crystal & case & method & remark & result \\
\hline
pair of neutral F and Ir atoms in vacuum & lowest-energy electronic solution found, vs. two non-interacting atoms & scalar-relativistic r2SCAN & not checked against measurements; lacks spin-orbit coupling, which matters here & pair potential V(r) at r = 1.4 Å 1.862 eV; pair potential V(r) at r = 1.5 Å -1.399 eV; pair potential V(r) at r = 1.6 Å -3.067 eV \\
antipolar o-HfO₂ (Pbca) with 9.38% Be cation substitution compensated by 4.69% vacancies on the O sublattice & stress-free, Hf₂₉Be₃O₆₁ SQS supercell, one configuration & HSE06 on r2SCAN+rVV10 geometries & not checked against measurements; the polar phase is strongly distorted; a more distorted form of the stress-free polar phase is lower & highest occupied state relative to that of the ferroelectric Pca2_1 phase (anion alignment) 0.10 eV; lowest unoccupied level relative to that of the polar Pca21 phase, aligned at the anions 0.00 eV \\
the reaction cyclo[C(CHCH)CHCHCHCH]* + O* → cyclo[C(CHC)CHCHCHCH]* + OH* on Ir(111) & - & harmonic transition-state theory on rev-vdW-DF2 & this method missed its lab check on barriers & log10 of the forward rate coefficient in s⁻¹ per surface site at 200 °C, for unit coverages of the reactants 0.0; log10 of the forward rate coefficient in s⁻¹ per surface site at 300 °C, for unit coverages of the reactants 2.4; log10 of the forward rate coefficient in s⁻¹ per surface site at 400 °C, for unit coverages of the reactants 4.0; log10(k_rev/s⁻¹) at 300 °C, per site at unit coverages 4.8 \\
gas-phase ligand exchange RhCp(CO)2 + AlCl3 → RhCl(CO)2 + AlCpCl2 & - & transition-state theory with Eckart tunneling on r2SCAN-D4//ωB97X-D3(BJ) & not checked against measurements; in ωB97M-V at 300 °C it's limited by the products' separation, so only an upper bound & log₁₀ of the second-order rate constant (cm³ molecule⁻¹ s⁻¹) in the infinite-pressure limit at 100 °C -29.2; log₁₀ of the second-order rate constant (cm³ molecule⁻¹ s⁻¹) in the infinite-pressure limit at 200 °C -24.7; log₁₀ of the second-order rate constant (cm³ molecule⁻¹ s⁻¹) in the infinite-pressure limit at 300 °C -21.8; log₁₀ of the second-order rate constant (cm³ molecule⁻¹ s⁻¹) in the infinite-pressure limit at 400 °C -19.8 \\